At the DFT (PBEsol) level, tetragonal Cu2Cd (I4/mmm) shows a formation energy of 0.05 eV per atom. When Cu2Cd (MgZn2 type (C14), P63/mmc) is measured, the formation enthalpy is -6.4 kJ/mol (298 K).

At the DFT (PBE) level, rhombohedral BiCuBr4 (R-3m) shows a formation energy of -0.43 eV per atom.